Calculated properties

Cu2Cr3TaS8 [P2/m], Al substituting for Cr (site 2 of 2), 1 in 6; PBEsol (remark: not the ground state); lattice parameter a: 5.732 Å; b: 6.772 Å; unit-cell parameter c: 5.854 Å; ⟨d⟩ from the doped site to its 6 NNs: 2.393 Å; ΔV_atom/V_atom: 0.841 %
Bi2S2Se, substitutional As on the Se site (As_Se) in a sheet, site fraction 1/7; r2SCAN; lattice parameter a: 4.078 Å; separation of the outermost nuclei along the surface normal: 6.763 Å; ⟨d⟩ from the doped site to its 6 NNs: 3.017 Å; relative change in area per atom: 0.004 %
Ti2ZrN3 [P-3m1]; r2SCAN; lattice parameter a: 3.081 Å; unit-cell parameter c: 15.10 Å
Ta6Nb [R-3]; r2SCAN; lattice parameter a: 12.36 Å; unit-cell parameter c: 2.864 Å; theoretical density: 15.49 g/cm^3; mean nearest-neighbour distance: 2.847 Å; mean Ta–neighbor distance (8 nearest neighbors): 2.863 Å
wurtz-stannite Cu2MgSiSe4, substitutional Sn on the Se site (Sn_Se) (site 1 of 3), x_Sn = 6.25%; r2SCAN; lattice parameter a: 7.774 Å; b: 6.950 Å; unit-cell parameter c: 6.600 Å; ⟨d⟩ from the doped site to its 4 NNs: 2.618 Å; ΔV_atom/V_atom: 1.447 %
silicon monophosphide (SiP), substitutional Ge on the Si site (Ge_Si) in a sheet, site fraction 1/32; r2SCAN; lattice parameter a: 3.523 Å; separation of the outermost nuclei along the surface normal: 4.410 Å; ⟨d⟩ from the doped site to its 4 NNs: 2.350 Å; relative change in area per atom: 0.167 %
Ga6PdBa [P4/mmm], substitutional Cu on the Pd site (Cu_Pd), site fraction 1/4; r2SCAN; lattice parameter a: 4.471 Å; unit-cell parameter c: 8.033 Å; ⟨d⟩ from the doped site to its 8 NNs: 2.564 Å; ΔV_atom/V_atom: -0.598 %
Zn5Cd5S8Te2 [P1], substitutional Tl on the Cd site (Tl_Cd) (site 5 of 5), site fraction 1/10; r2SCAN; lattice parameter a: 4.105 Å; b: 8.202 Å; unit-cell parameter c: 14.76 Å; ⟨d⟩ from the doped site to its 4 NNs: 2.722 Å; ΔV_atom/V_atom: 1.227 %